Relaxed structures from a DFT study of the gas-phase ligand exchange Sc(Me-amd)Cp2 + SiH2Cl2 → ScCp2Cl + SiH2ClN(C(CH3)(NCH3))(CH3); Me-amd: N,N'-dimethylacetamidinate

They can include metastable forms and fragments. Learned potentials proposed many of the starting structures.

The products' complex (14 C, 2 Cl, 21 H, 2 N, 1 Sc and 1 Si atoms, singlet), relaxed in ωB97X-D3(BJ):
41
pbc="F F F"
Sc 0.846 0.567 0.753
C 0.763 -1.665 -1.562
H 0.466 -2.694 -1.307
H 1.777 -1.511 -1.179
H 0.803 -1.58 -2.661
N -0.131 -0.658 -0.993
C -1.405 -0.84 -1.134
C -1.987 -2.114 -1.698
H -1.525 -2.324 -2.674
H -3.069 -2.041 -1.847
H -1.772 -2.969 -1.039
N -2.256 0.177 -0.786
C -3.64 -0.114 -0.408
H -4.012 0.723 0.2
H -4.306 -0.234 -1.279
H -3.69 -1.018 0.216
C 3.232 1.241 0.91
H 3.81 0.941 1.783
C 2.473 2.425 0.779
H 2.337 3.193 1.541
C 1.895 2.432 -0.516
H 1.239 3.206 -0.911
C 2.275 1.245 -1.174
H 1.979 0.951 -2.181
C 3.094 0.496 -0.286
H 3.578 -0.459 -0.496
C 1.457 -0.145 3.036
H 2.196 0.439 3.584
C 1.723 -1.252 2.184
H 2.705 -1.67 1.962
C 0.487 -1.721 1.69
H 0.351 -2.57 1.02
C -0.541 -0.898 2.214
H -1.606 -0.971 1.993
C 0.06 0.06 3.061
H -0.461 0.856 3.592
Cl -0.864 2.31 1.066
Si -1.986 1.776 -1.458
H -0.593 2.078 -1.773
H -2.873 2.767 -0.844
Cl -2.826 1.564 -3.382

An intermediate (14 C, 2 Cl, 21 H, 2 N, 1 Sc and 1 Si atoms, singlet), relaxed in ωB97X-D3(BJ):
41
pbc="F F F"
Sc 0.991 0.397 0.412
C -0.3 0.366 -2.452
H -1.01 1.171 -2.701
H -0.363 -0.403 -3.242
H 0.707 0.799 -2.501
N -0.522 -0.199 -1.126
C -1.736 -0.584 -0.808
C -2.911 -0.275 -1.711
H -3.825 -0.784 -1.388
H -2.685 -0.602 -2.736
H -3.102 0.809 -1.748
N -1.927 -1.276 0.324
C -3.239 -1.264 0.965
H -3.103 -1.448 2.041
H -3.733 -0.286 0.863
H -3.916 -2.046 0.579
C 3.225 -0.447 0.982
H 3.492 -0.533 2.037
C 3.429 0.682 0.158
H 3.894 1.621 0.455
C 2.905 0.388 -1.125
H 2.923 1.058 -1.986
C 2.413 -0.944 -1.1
H 1.943 -1.475 -1.926
C 2.606 -1.458 0.199
H 2.317 -2.45 0.548
C -0.759 1.902 1.324
H -1.747 1.482 1.51
C -0.309 2.486 0.117
H -0.898 2.615 -0.79
C 1.05 2.846 0.279
H 1.685 3.316 -0.472
C 1.43 2.513 1.608
H 2.409 2.678 2.058
C 0.316 1.934 2.248
H 0.291 1.555 3.27
Cl 0.172 -1.232 2.302
Si -0.729 -2.639 0.906
H -0.121 -2.675 -0.437
H -1.887 -3.368 1.461
Cl 0.622 -4.231 1.605
